Simulation summary

Calculations on a single Rh adatom on Mo(100) with transition-state theory on PBEsol (remark: the same calculation in r2SCAN+rVV10 missed its lab check on barriers; a lower route may have been missed) yield a rate per path of hopping in the second easiest direction (25 °C) of 2.6e-07 s⁻¹, a rate per path of hopping in the second easiest direction (100 °C) of 0.0017 s⁻¹, a rate per path of hopping in the second easiest direction (250 °C) of 37 s⁻¹ and a rate per path of hopping in the second easiest direction (400 °C) of 9400 s⁻¹. With DFT (PBEsol), we obtain for Mo_2 on the (101) surface of α-cristobalite SiO₂ bearing 4.9 Cl atoms per nm² (unreacted with the surface) (remark: the same calculation in r2SCAN+rVV10 missed its lab check; rests on an intact structure that is metastable against reacting with the surface) an energy of the heaped or upright form less the flat-lying form of 0.01 eV. With DFT (r2SCAN), we obtain for an O vacancy near the interface of GeO2 on Ge(001) (0.6 Å into the amorphous GeO2 from interface 1, total charge 0, reaction: Ge-Ge + HF → Ge-F + H-Ge) (remark: one path at one site in one model; the bonds that change differ from those named; may include a change elsewhere in the stack; not checked against measurements) an energy of the initial state relative to the neutral site alone and HF in the gas of -0.43 eV and an energy of the transition state relative to the neutral site alone and HF in the gas of 0.51 eV. Calculations on the reaction BBB* → B2* + B* on Co/Si-terminated CoSi(100) with r²SCAN+rVV10//rev-vdW-DF2 (remark: not checked against measurements; the surface itself rearranges; an adsorbed atom has sunk below the surface; the slab's lower magnetic state isn't used) yield a reaction energy (each species adsorbed separately) of 0.28 eV. With ωB97M-V/SMD//B3LYP-D4, we obtain for the second intermediate in the aqueous cleavage of the Si-O bond of Si(OH)3-OB(OH)2 (a cluster model of borosilicate glass) by water (helped by H3PO4) (3 further explicit waters, etchant at 1 mol/L, associative path; at this point: adduct) a Si-O Wiberg bond order (bond to the leaving group) of 0.47, an intrinsic atomic orbital charge on the central Si of 1.88 e and an intrinsic atomic orbital charge on the leaving O of -0.83 e. Calculations on a Ga–C defect pair (Ga_Si–Cᵢ) in c-silicon (charge 0, spin 1/2, about C2v symmetry, nucleus: Si with 1 Ga at 2.32 Å and 3 Si at 2.33 to 2.34 Å, 3.51 Å from the atom with the most spin, mean of 2 alike) with DD-PBE0 on HSE06 geometries yield a net spin on the atom (in its Voronoi cell) of 0.036 electrons. With HSE06 ΔSCF on r²SCAN geometries, we obtain for B on Ga's site in wurtzite GaN (space group P63mc) (charge 0, atom: N with 1 B at 1.66 Å and 3 Ga at 2.00 Å, 1.7 Å from the defect) (remark: such values missed their lab check) a core-level N 1s binding-energy shift (relative to the perfect crystal) of 0.20 eV. With B2GP-PLYP-D3(BJ)//ωB97X-D3(BJ), we obtain for the gas-phase ion-pair formation e⁻ + HfCl(OMe) → Hf(OMe)⁺ + Cl⁻ + e⁻ (remark: not checked against measurements; the spin-orbit correction may lower a closed shell slightly too much) a thermochemical threshold energy at 0 K of 7.81 eV. Calculations on off-center N on the Au site in purple plague (space group #225) with PBEsol + defect scattering theory (remark: not checked against measurements; spin-orbit coupling would change it) yield a residual resistivity in the dilute limit of 16.3 μΩ cm per at.%. With binary-encounter-Bethe (BEB) theory on Hartree-Fock orbitals with an ωB97M-V threshold, we obtain for gaseous Ni(CO)2(NMe3) (name: dicarbonyl(trimethylamine)nickel) (remark: not checked against measurements; its ionization threshold is unsure; Hartree-Fock's electronic state may differ from DFT's) a peak total electron-impact ionization cross section of 18.2 Å² and an electron energy at the peak of the ionization cross section of 94 eV. With DFT (PBEsol), we obtain for In-doped wurtzite AlN with In on 16.7% of cation sites ((0001) film at -2% biaxial strain, one quasi-random Al40In8N48 cell) (remark: not checked against measurements) a lattice constant a of 3.115 Å and a lattice constant c of 5.173 Å. With r²SCAN+rVV10, we obtain for an O atom (in HMoO3; bonded to Mo, and to Hf of the surface; one of 2 alike) of the adsorbed product of the step O-MoO2Cl* + H2O → O-MoO2(OH)* + HCl (earlier: MoO2Cl2 binds at O-H and loses Cl as HCl) on hydroxylated (1̄11) face of monoclinic-phase HfO₂ bearing 2.3 terminal and 2.3 bridging OH groups per square nanometer (coverage 0.76 per nm²) (remark: the product may have lower forms) a bond length O-Mo of 1.79 Å, a bond length O-Hf (to the surface) of 2.16 Å and a height above the adsorbate-free surface's top heavy atom of 0.4 Å. With DD-RSH-CAM, we obtain for the N interstitial in 2H-tungsten disulfide (remark: a lower state may be missing; this method missed its lab check on levels) a zero phonon line (electron capture at charge 0) of 0.93 eV, a relaxation energy (electron capture at charge 0) of 0.14 eV, a mean phonon energy (electron capture at charge 0) of 43 meV, a lower bound on the Huang Rhys factor (electron capture at charge 0) of 3.2, a classical barrier to nonradiative capture (electron capture at charge 0) of 1.14 eV and an emission peak if radiative (electron capture at charge 0) of 0.79 eV. Calculations on the gas-phase dissociative electron attachment e⁻ + BMe2Cl → BMe2 + Cl⁻ with CCSD(T)//ωB97X-D3(BJ) (remark: not checked against measurements) yield a thermochemical threshold energy at 0 K of 1.81 eV. With DFT (r2SCAN), we obtain for an O atom (bonded to 3 In and 1 Zn; to 3 In without the defect; 2.53 Å from the defect) at interstitial H (charge -1; as H on metal; nearest metals In at 2.0 Å, In at 2.1 Å, In at 2.3 Å, Zn at 2.8 Å and Ga at 3.4 Å) in amorphous In-Ga-Zn oxide (In:Ga:Zn = 5:1:3) (remark: such values missed their lab check; a learned potential made the glass; usually not the lowest form at this charge; the sign means little, as η is near 1) a quadrupole coupling C_Q of ¹⁷O of 3.36 MHz and a field-gradient asymmetry η of 0.97. Calculations on CCHCHCO(ads) → CCHCHC(ads) + O(ads) on the Ni(111) surface with r²SCAN+rVV10//rev-vdW-DF2 (remark: the same calculation in rev-vdW-DF2 missed its lab check) yield an activation barrier from the adsorbed reactant of 1.02 eV. With a mean-field microkinetic model on r²SCAN+rVV10//rev-vdW-DF2 (worse than guessing on published processes), we obtain for thermal ALD of Rh on Rh(111) from Rh(CH2CHCHCH2)Cp, then O3, then H2 (doses: 10 Pa for 2 s then 100 Pa for 10 s then 100 Pa for 10 s, with 5 s purges) (remark: this model missed its lab check; the precursor already loosens a ligand as it lands; the model has no sink for the precursor's carbon, so any that stays limits growth; the slab's lower magnetic state isn't used) a lowest temperature of the ALD window (scanned from 50 to 400 °C) of 100 °C. With rev-vdW-DF2, we obtain for CHCHCH on the Si-terminated PtSi(011) surface (axes b < a < c) a net Bader charge on the adsorbate of -1.38 e, a work function change on adsorption (one adsorbate per 1.58 nm²) of -0.29 eV and a highest harmonic wavenumber of the adsorbate of 3080 cm-1. Calculations on PdLa (space group #63) (axes a < c < b) with RPBE + Boltzmann transport with electron-phonon scattering (remark: the same calculation in r2SCAN missed its lab check on Hall coefficients for a constant mean free path) yield an ordinary weak-field Hall coefficient at 295 K (negative if electron-like) (field along a) of -0.981 ×10⁻¹⁰ m³/C, an ordinary weak-field Hall coefficient at 295 K (negative if electron-like) (field along b) of 1.04 ×10⁻¹⁰ m³/C, an ordinary weak-field Hall coefficient at 295 K (negative if electron-like) (field along c) of -0.595 ×10⁻¹⁰ m³/C, an ordinary weak-field Hall coefficient at 295 K (negative if electron-like) (averaged over directions) of -0.179 ×10⁻¹⁰ m³/C and a phonon-limited Hall mobility at 295 K (from the means over directions) of 0.89 cm²/(V s). Calculations on Ni_6 cluster on the clean Ta-terminated θ-TaN(0001) surface (unreacted with the surface) with r²SCAN+rVV10 (remark: this method missed its lab check; the program warned about an electronic state; the slab's magnetism may be an artefact) yield an energy of the heaped or upright form less the flat-lying form of 2.05 eV. Calculations on Fe on Cu's site at the intrinsic stacking fault on (111) in Cu (space group Fm-3m) with PBEsol on r²SCAN geometries (remark: not checked against measurements) yield a segregation energy (on the site nearest the fault plane, negative if bound) of 0.046 eV and a segregation energy (on the lowest site near the fault, negative if bound) of -0.004 eV. Calculations on e + GeFBr₂ → F + GeBr₂+ + 2e (dissociative ionization, gas phase) with ωB97M-V//ωB97X-D3(BJ) (remark: not checked against measurements) yield a thermochemical threshold energy at 0 K of 12.87 eV. Calculations on the gas-phase reaction GaCl2(NiPr2) → GaHCl2 + iPrN=CMe2 with transition-state theory on ωB97M-V//PBE0-D3(BJ) (remark: not checked against measurements) yield a log10 of the high-pressure rate constant in s⁻¹ (200 °C) of -3.3, a log10 of the high-pressure rate constant in s⁻¹ (300 °C) of -0.4 and a log10 of the high-pressure rate constant in s⁻¹ (400 °C) of 1.7. With LAK + Boltzmann transport with a constant relaxation time, we obtain for PtYGe (space group #62) (r2SCAN structure, axes b < a < c) (remark: the same calculation in r2SCAN missed its lab check on Hall coefficients for a constant mean free path; a component's sign depends on the scattering that is assumed; so anisotropic that a polycrystal's value can lie far from the mean) an ordinary weak-field Hall coefficient at 295 K (negative if electron-like) (field along a) of 7.91 ×10⁻¹⁰ m³/C, an ordinary weak-field Hall coefficient at 295 K (negative if electron-like) (field along b) of 1.29 ×10⁻¹⁰ m³/C, an ordinary weak-field Hall coefficient at 295 K (negative if electron-like) (field along c) of 4.13 ×10⁻¹⁰ m³/C and an ordinary weak-field Hall coefficient at 295 K (negative if electron-like) (averaged over directions) of 4.44 ×10⁻¹⁰ m³/C.